Simulation summary

Crystal, Case, Functional, Remark, Shortest Ni-Cu distance from the solute [Å], Bader charge of the Ni solute [e], Hirshfeld magnetic moment of the Ni solute [μB], Voronoi volume of the Ni solute [Å³]
Ni at the coincidence interface of Cu(111) with N-terminated wurtzite AlN(000-1), "most stable site, one solute atom per 0.72 nm², matched at 13:9 surface cells, rotated by 13.9°, AlN strained by -2.2% and -2.2%", DFT (r2SCAN), "an idealized interface, with no sites tried inside the AlN", 2.47, -0.12, 0.00, 11.1